Computed values

compound  space group  case  theory  remark  result
ZnSe  -  migration of the C interstitial, q = +2  RPA+ on r2SCAN's orbitals  this method missed its lab check  migration barrier (in all three dimensions) 0.63 eV
Si  -  migration of the Zn interstitial, q = 0  r2SCAN  -  migration barrier (in all three dimensions) 0.89 eV
δ-WN  P-6m2  N vacancy hopping, path: the easiest  r2SCAN on a learned potential's paths  -  migration barrier 1.51 eV
Ge  -  migration of the He interstitial, q = 0  r2SCAN  -  migration barrier (in all three dimensions) 0.62 eV
SiC  -  migration of the Zr interstitial, 3C, q = +2  CCSD(T) embedded in RPA+  If the spin changes on the way, to 2 unpaired electrons, the barrier in r2SCAN could be as low as 1.84 eV; HSE06's own value at that k-point differs by 0.58 eV from that with the cell's usual sampling, so the defect's levels disperse or its state differs; The region's orbitals weren't clearly set apart from the rest in both structures, so the two regions may not be alike; this method missed its lab check  migration barrier (in all three dimensions) 2.04 eV
HfO2  Pca21  migration of the Sn interstitial, polar orthorhombic, q = +4  HSE06  r2SCAN's barrier changed by +0.41 eV from the smaller supercell to the larger, so it may not be converged in the cell's size  migration barrier (along [0 0 1]) 2.61 eV
InGaAs2  -  migration of the Ru interstitial, ordered zinc-blende, q = +2  HSE06  At the highest saddle the closed shell isn't the lowest electronic state; If the spin changes on the way, to 2 unpaired electrons, the barrier in r2SCAN could be as low as 0.74 eV; If the spin changes on the way, to 2 unpaired electrons, the barrier in HSE06 could be as low as 0.81 eV  migration barrier (within the (0 0 1) plane) 1.00 eV
Al2O3  -  Al-vacancy-assisted migration of Al-site Ge, corundum, q = -2  RPA+ on r2SCAN's orbitals  this method missed its lab check  migration barrier (within the (0 0 1) plane) 2.43 eV